Simulation summary

| Formula | Case | Method | Remark | Result |
|---|---|---|---|---|
| thermal ALD CoSi2 film deposited on the cobalt/silicon-terminated (110) face of CoSi2 by pulsing Co(Me-amd)2 first and SiH3Cl second | doses: 10 Pa for 2 s then 100 Pa for 10 s, with 5 s purges, Me-amd: N,N'-dimethylacetamidinate | a mean-field microkinetic model on r²SCAN+rVV10//rev-vdW-DF2 (worse than guessing on published processes) | this model missed its lab check; the model has no sink for the precursor's carbon, so any that stays limits growth; the precursor may be bound too weakly, as this method favours another spin; saturation is unsure, as dense layers rebuild the surface; no growth of CoSi2, with solid SiC favoured; that may be false, as this functional puts deposition too far uphill | net Co growth per cycle (300 °C) 0.00 atoms/nm²; net Si growth per cycle (300 °C) 0.00 atoms/nm² |
| CoCl2/SiH4 thermal ALD process for Co on Co(0001) | doses: 10 Pa for 2 s then 100 Pa for 10 s, with 5 s purges | a mean-field microkinetic model on rev-vdW-DF2 (worse than guessing on published processes) | this model missed its lab check; growth may be false or begin too cold, as the functionals may put it too far downhill; some by-products' volatility is assumed; self-limited growth | net Co growth per cycle (300 °C) 24 atoms/nm² |